r2SCAN predicts that Na6(AsF6)F6 [P-1] has an electrons per atom (filled shells, As 4s) of 0.6, a band centre from the valence band top (filled shells, As 4s) of -10.69 eV, an electrons per atom (filled shells, As 4p) of 0.9, a band centre from the valence band top (filled shells, As 4p) of -6.89 eV, an electrons per atom (filled shells, F 2p) of 5.6 and a band centre from the valence band top (filled shells, F 2p) of -2.48 eV.

r²SCAN+rVV10 predicts that Sn2Se3 [P-3m1, #164] (remark: metallic, and in good metals electrons carry most of the heat) has an electronic thermal conductivity by Wiedemann Franz at 300 K (r2SCAN) of 6.0 W/(m K), a bulk over shear modulus of 2.16, a longitudinal sound speed of 3.18 km/s, a transverse sound speed of 1.70 km/s, a mean sound speed of 1.90 km/s, a Debye temperature of 191 K and a minimum lattice thermal conductivity of 0.42 W/(m K).

r2SCAN predicts that ScMg3Ag4 [P4/mmm] has an interband ε2 (3 eV) of 6.9 and an interband ε2 (5 eV) of 3.9.

r2SCAN predicts that BaSrAg2 [Fm-3m] has a unscreened plasma energy of free electrons of 4.30 eV, a lowest plasmon of 6.87 eV, a sunlight absorbed by an opaque piece of 46 %, a daylight through a 10 nm film of 44 % and a mean interband ε2 from 800 to 2500 nm of 15.